First-principles data

reaction of the SiO2 model cluster Si(OSiH3)(OH)2-OSiH3 with two molecules of HF in water that breaks the Si–O bond, extra explicit H2O: 3, etchant: 1 mol/L, preassociated, mechanism: associative, path: alternative to lowest found by r²SCAN-D4/SMD//B3LYP-D4 (remark: this method missed its lab check) -> Gibbs energy barrier at 25 °C (largest rise from the reactants or any minimum reached first) 59.2 kJ/mol
Ge-O bond breaking by HF(aq) in GeO2 modeled as a GeF3-OGe(OH)3 cluster, associative pathway, 3 additional explicit waters, etchant concentration 1 mol/L by ωB97M-V/SMD//B3LYP-D4 (remark: this method missed its lab check) -> Gibbs energy barrier at 25 °C (largest rise from the reactants or any minimum reached first) 32.7 kJ/mol, log10 of the Eyring rate per bond in s⁻¹ (25 °C, 1 mol/L of etchant) 7.1
Si-Si bond-breaking attack of HF2⁻(aq) on the Si(OH)3-SiH3 cluster model of silicon, associative pathway, 6 additional explicit waters, etchant concentration 1 mol/L by LC-ωPBE-D3(BJ)/SMD//B3LYP-D4 (remark: this method missed its lab check) -> Gibbs energy barrier at 25 °C (largest rise from the reactants or any minimum reached first) 80.6 kJ/mol, log10 of the Eyring rate per bond in s⁻¹ (25 °C, 1 mol/L of etchant) -1.3
Si-Cl acid hydrolysis of SiH(SiH3)2-Cl with H3O⁺ (halogen-etched Si cluster model, aqueous), microsolvated by 3 additional H2O, c(etchant) = 1 mol/L, direct path without an adduct by ωB97M-V/C-PCM//B3LYP-D4 (remark: this method missed its lab check; probably too high, as the hydronium must stay beside the bond) -> Gibbs energy barrier at 25 °C (largest rise from the reactants or any minimum reached first) 110.9 kJ/mol, log10 of the Eyring rate per bond in s⁻¹ (25 °C, 1 mol/L of etchant) -6.6